First-principles data

At the DD-r2SCANH with spin-orbit coupling level, monoclinic Tl2SnO3 (C2/m) shows a bandgap difference (lowest direct − fundamental, DD-r2SCANH) of 0.37 eV.

At the DD-r2SCANH with spin-orbit coupling level, orthorhombic anhydrous zinc sulfate (Cmcm) shows a bandgap difference (lowest direct − fundamental, DD-r2SCANH) of 0.43 eV.

According to DD-r2SCANH with spin-orbit coupling, tetragonal In(HCO2)2(OH) (I-42d) has a bandgap difference (lowest direct − fundamental, DD-r2SCANH) of 0.06 eV.

According to DD-r2SCANH with spin-orbit coupling, zinc gallium oxide spinel has a bandgap difference (lowest direct − fundamental, DD-r2SCANH) of 0.19 eV.

At the DD-r2SCANH with spin-orbit coupling level, LiTlO2 (R-3m) shows a bandgap difference (lowest direct − fundamental, DD-r2SCANH) of 0.28 eV.

At the DD-r2SCANH with spin-orbit coupling level, tetragonal Y2O2BrCl (P4mm) shows a bandgap difference (lowest direct − fundamental, DD-r2SCANH) of 0.00 eV.

According to DD-r2SCANH with spin-orbit coupling, hexagonal CsBr2F (P-6m2) has a bandgap difference (lowest direct − fundamental, DD-r2SCANH) of 0.00 eV.

At the DD-r2SCANH with spin-orbit coupling level, beta-hafnium nitride bromide shows a bandgap difference (lowest direct − fundamental, DD-r2SCANH) of 0.70 eV.

According to DD-r2SCANH with spin-orbit coupling, rhombohedral BaMg2(SO4)3 (R-3c) has a bandgap difference (lowest direct − fundamental, DD-r2SCANH) of 0.00 eV.

According to DD-r2SCANH with spin-orbit coupling, TiOBr2 (C2) has a bandgap difference (lowest direct − fundamental, DD-r2SCANH) of 0.00 eV.

At the DD-r2SCANH with spin-orbit coupling level, PbOF (C2/c) shows a bandgap difference (lowest direct − fundamental, DD-r2SCANH) of 0.24 eV.

According to DD-r2SCANH with spin-orbit coupling, cubic bismuth orthosilicate (I-43d) has a bandgap difference (lowest direct − fundamental, DD-r2SCANH) of 0.07 eV.

At the DD-r2SCANH with spin-orbit coupling level, Rb2K2In2O3 (P-1) shows a bandgap difference (lowest direct − fundamental, DD-r2SCANH) of 0.00 eV.

At the DD-r2SCANH with spin-orbit coupling level, Sr3Be4N4Te (I4/mcm) shows a bandgap difference (lowest direct − fundamental, DD-r2SCANH) of 0.07 eV.

At the DD-r2SCANH with spin-orbit coupling level, antiferroelectric PMW shows a bandgap difference (lowest direct − fundamental, DD-r2SCANH) of 0.00 eV.

At the DD-r2SCANH with spin-orbit coupling level, BaSbO2Cl (Cmcm) shows a bandgap difference (lowest direct − fundamental, DD-r2SCANH) of 0.02 eV.